Simulation summary

Task: estimate the r²SCAN result for Ba(N3)Br (P21/m).
Answer: net spin moment 0.00 μ_B/atom

Q: What does r2SCAN+rVV10 give for CuMo3S4 (P-1)?
A: The ΔEf is -0.71 eV atom⁻¹.

Task: estimate the r2SCAN+rVV10 result for ScNaRb2Cl6 (Fm-3m, no. 225).
Answer: calculated energy band gap 4.40 eV

Task: estimate the an optimally tuned hybrid (PBE-based) result for TaLaSiO6 (P312, no. 149).
Answer: tuned fraction of short-range exact exchange 27.7 % and spread Ω of the Wannier function used in the optimal tuning 1.07 Å²

Task: estimate the HSE result for MgBaAs2O7 (P21/c, no. 14).
Answer: calculated energy band gap 5.68 eV

Task: estimate the GGA-PBEsol result for CdBa (Pm-3m, no. 221).
Answer: electrical resistivity at 300 K 23.0 micro-ohm cm

Task: estimate the r²SCAN result for MoRa2O5 (Pna21, no. 33).
Answer: calculated density 7.84 g/cm3, signed distance to the hull of all other phases (positive above) -31 meV/atom and E_coh per atom 5.58 eV atom⁻¹

Q: What does r2SCAN with spin-orbit coupling give for HgTl2I4 (I-42m, no. 121)?
A: The αR (CBM, r2SCAN) is 0.21 eV Å, the uniaxial spin fraction at the CB edge (r2SCAN) is 50 %, the overall single-axis fraction of the CBM spin texture (r2SCAN) is 50 % and the valley splitting energy at the top of the valence band with the r2SCAN meta-GGA is 0.000 meV.

Task: estimate the HSE result for CdSb2S4 (R-3m, no. 166).
Answer: calculated energy band gap 1.10 eV

Task: estimate the an optimally tuned hybrid with spin-orbit coupling result for WZn3O6 (R3, no. 146).
Answer: calculated energy band gap 4.70 eV

Q: What does r2SCANh give for TcLi2Cl6 (P-31m, no. 162)?
A: The ΔEf is -1.47 eV atom⁻¹.

Task: estimate the r²SCAN result for SnF2 (P42/mnm, no. 136).
Answer: ΔEf -2.21 eV atom⁻¹
Experiment gives SnF2 (monoclinic, C2/c) a formation enthalpy of -649 kJ/mol, or -2.24 eV/atom.

Task: estimate the r²SCAN result for PbCs2Se2 (Ibam, no. 72).
Answer: average volume per atom 43.8 Å³/atom

Q: What does r2SCAN+rVV10 give for Ni4YAs2 (P42/mnm, no. 136)?
A: The current spin polarization (I_maj − I_min)/(I_maj + I_min) is 0.0 %, the root-mean-square Fermi speed ⟨v_F²⟩^(1/2) is 2.48 10⁵ m/s, the lowest Drude plasma frequency in any crystal direction is 2.37 eV, the ρ0λ is 17.6 10⁻¹⁶ Ω m², the ρλ along the best axis is 12.0 10⁻¹⁶ Ω m² and the ρλ along the worst axis is 22.9 10⁻¹⁶ Ω m².

Q: What does GGA-PBEsol give for Pb5TaHfTe (P4/nmm, no. 129)?
A: The ΔEf is -0.15 eV atom⁻¹.

Task: estimate the r²SCAN result for LiBeBr3 (C2/m).
Answer: clamped-ion dielectric permittivity ε(∞) 3.31

Q: What does r²SCAN give for Y2SiI (Fd-3m, no. 227)?
A: The calculated density is 4.84 g/cm3, the signed distance to the hull of all other phases (positive above) is 67 meV/atom, the E_coh per atom is 4.59 eV atom⁻¹ and the total DOS at the Fermi energy is 0.40 per eV per atom.

Task: estimate the Boltzmann equation in r2SCAN result for VAlO4 (C2/m, no. 12) (temperature: 600).
Answer: orientationally averaged κ_lat at 600 K from r2SCAN 7 W/(m K), r2SCAN BTE phonon thermal conductivity κph in the direction of poorest heat conduction at 600 K 5.23 W/(m K), max-to-min anisotropy ratio of the phonon thermal conductivity at 600 K from r²SCAN BTE calculations 1.78, mean relative phonon linewidth at 600 K (BTE, r2SCAN) 3.7 % and off-diagonal share of the lattice thermal conductivity at 600 K from r2SCAN Boltzmann transport 14 %

Task: estimate the HSE result for InPbI5 (P4/n, no. 85).
Answer: calculated energy band gap 2.32 eV

Q: What does r²SCAN give for Sn2RhCa (Cmcm, no. 63)?
A: The calculated density is 7.11 g/cm3, the E_coh per atom is 4.21 eV atom⁻¹ and the total DOS at the Fermi energy is 0.35 per eV per atom.

Q: What does r2SCAN+rVV10 give for VTl3O4 (P63, no. 173)?
A: The net spin moment is 0.00 μ_B/atom.

Task: estimate the r²SCAN result for CoMgGe (P4/nmm, no. 129) (remark: the magnetic order is undecided).
Answer: site magnetic moment (max.) 0.37 μ_B, Js 0.00 T, modulus of the electron spin polarization P(EF) 0.0 % and energy of the lowest non-ferromagnetic order relative to the ferromagnetic state -1 meV per magnetic atom

Q: What does Boltzmann equation in PET-MAD, on a structure that the potential relaxed and DFT didn't give for SrB2Se4 (Cccm, no. 66) (temperature: 300, grain: 50)?
A: The κC/(κP + κC) at 300 K (phonon BTE, ML potential) is 4 %, the τ_4ph⁻¹/τ_tot⁻¹ for heat-carrying phonons at T = 300 K (machine-learned potential, Boltzmann equation) is 6 %, the Λ50 at 300 K (phonon BTE, MLIP) is 20.7 nm and the average lattice thermal conductivity at 300 K for a grain size of 50 nm (BTE, machine-learning potential) is 2.64 W/(m K).

Task: estimate the r²SCAN result for Be2NbScC2 (P-6m2, no. 187).
Answer: net spin moment 0.00 μ_B/atom

Q: What does r2SCAN+rVV10 give for KAgMgTe2 (P3m1) (temperature: 300)?
A: The thermal-conductivity-weighted median phonon mean free path at 300 K from r2SCAN BTE calculations is 16.0 nm.

Task: estimate the Boltzmann equation in PET-MAD, on a structure that the potential relaxed and DFT didn't result for BeCu2SiSe4 (I-4, no. 82) (temperature: 300).
Answer: mean LTC at 300 K (phonon Boltzmann equation, machine-learned force field) 5.88 W/(m K), maximum directional lattice thermal conductivity κ_lat at T = 300 K (BTE with MLIP force constants) 6.13 W/(m K), LTC in the most thermally resistive direction at 300 K from the phonon Boltzmann equation with MLIP force constants 5.76 W/(m K), κL anisotropy (max/min) at 300 K from the phonon BTE with an ML potential 1.07, mean lattice contribution to the thermal conductivity at 300 K with all elements monoisotopic (Boltzmann equation, machine-learnt potential) 5.94 W/(m K) and avg. phonon linewidth/frequency (300 K, BTE, ML potential) 1.8 %

Q: What does the Bethe-Salpeter equation for an X-ray absorption spectrum (on r2SCAN's bands) give for NOF3 (P63mc, no. 186)?
A: The BSE absorption cross-section at the first F K-edge peak is 4.460 Mb.

Q: What does r2SCAN+rVV10 give for 2H-AlCuO2?
A: The calculated Kane energy parameter of the lowest vertical band-to-band transition is 2.17 eV.

Q: What does r²SCAN give for BeSeO4 (I-4, no. 82)?
A: The average volume per atom is 12.9 Å³/atom.

Q: What does isotropic Eliashberg theory in r2SCAN give for Ir2BaH7 (Cmmm, no. 65)?
A: The r2SCAN superconducting transition temperature from isotropic Eliashberg theory is 1.4 K.

Q: What does r²SCAN give for CsAgBr2 (Cmcm)?
A: The clamped-ion dielectric permittivity ε(∞) is 3.48.

Q: What does r²SCAN give for W3P2S2 (R3m)?
A: The calculated density is 9.69 g/cm3, the E_coh per atom is 5.82 eV atom⁻¹ and the total DOS at the Fermi energy is 0.304 per eV per atom.